First-principles data

r²SCAN gives a Ga atom (neighbours O at 1.79, 1.84, 1.88 and 1.89 Å; nearest metal Ga at 2.96 Å; 1.93 Å from the defect) at an O vacancy (charge +2; the missing O was bonded to 1 In and 2 Ga; nearest metals Ga at 1.9 Å, Ga at 2.3 Å, In at 2.5 Å, In at 3.0 Å and Ga at 3.2 Å) in amorphous In-Ga-Zn-O (In:Ga:Zn = 2:3:1) (remark: not checked against measurements; a learned potential made the glass; without the cell's charged background, about 0.2 eV higher per unit of positive charge; with the core hole its sign may differ) an initial-state Ga 1s binding-energy shift (relative to its element's mean in the defect-free film) of 0.37 eV and an initial-state Ga 1s binding-energy shift (relative to the same atom without the defect) of 0.59 eV.

r²SCAN predicts that a Ga atom (bonded to 5 O; 3.87 Å from the defect) at an O vacancy with one H 4.1 Å away (charge -1; as H on metal; the missing O was bonded to 3 In and 1 Ga; the metals nearest to the vacant site are In at 1.6 Å, In at 1.7 Å, In at 2.5 Å, In at 3.3 Å and In at 3.4 Å) in amorphous In-Ga-Zn-O (In:Ga:Zn = 4:1:1) (remark: not checked against measurements; a learned potential made the glass; it may ionize in a larger cell; metals trap two of the electrons, and in HSE06 such forms are almost never as stable as charge +1; without the cell's charged background, about 0.2 eV higher per unit of positive charge; with the core hole its sign may differ) has an initial-state Ga 1s binding-energy shift (relative to its element's mean in the defect-free film) of -0.28 eV and an initial-state Ga 1s binding-energy shift (relative to the same atom without the defect) of -0.20 eV.

r²SCAN gives a Ga atom (bonded to 5 O; 2.95 Å from the defect) at an O vacancy with one H 4.0 Å away (charge -1; as H on metal; the missing O was bonded to 2 Ga and 2 Zn; the metals nearest to the vacant site are Ga at 1.3 Å, Zn at 1.8 Å, Zn at 2.1 Å, Zn at 3.2 Å and Zn at 3.4 Å) in amorphous GaZnO_x (Ga/Zn = 1/1) (remark: not checked against measurements; a learned potential made the glass; metals trap two of the electrons; without the cell's charged background, about 0.2 eV higher per unit of positive charge; with the core hole its sign may differ) an initial-state Ga 1s binding-energy shift (relative to its element's mean in the defect-free film) of -0.38 eV and an initial-state Ga 1s binding-energy shift (relative to the same atom without the defect) of -0.04 eV.

r²SCAN predicts that a Ga atom (neighbours O at 1.89, 1.90, 1.97 and 2.01 Å; H at 1.62 Å; nearest metal Ga at 2.97 Å; 1.62 Å from the defect) at an O vacancy holding two H (charge 0; as two H on metals; the missing O was bonded to 3 Ga; nearest metals Ga at 1.7 Å, Ga at 1.9 Å, Ga at 2.0 Å, Ga at 3.2 Å and Zn at 3.2 Å) in amorphous GaZnO_x (Ga/Zn = 5/1) (remark: not checked against measurements; a learned potential made the glass; includes a lasting rearrangement of the glass; with the core hole its sign may differ) has an initial-state Ga 1s binding-energy shift (relative to its element's mean in the defect-free film) of -0.22 eV and an initial-state Ga 1s binding-energy shift (relative to the same atom without the defect) of -0.08 eV.